Computed values

Within MGGAC, a (11-20) slab of Ca$_2$Zn$_2$SiGe in P-6m2, no. 187 (8.4 Å film) is found to have an ionization potential (IP) of 3.9 eV.
A (110) slab of PtPd$_8$As$_2$ in C2/m, no. 12 (3.8 Å film) was studied in LDA (remark: doubtful: it includes the strain energy of another functional's geometry), where its surface energy equals 1.8 J/m^2.